{"formula": "orthorhombic NbGd₃O₇", "sg": "C222₁", "xc": "r²SCANh", "calculated VBM–CBM gap [eV]": 3.89}
{"formula": "Co4AsP3Te4", "sg": "Cm", "xc": "PET-MAD-S 1.6 (machine-learned potential)", "bulk modulus B [GPa]": 119}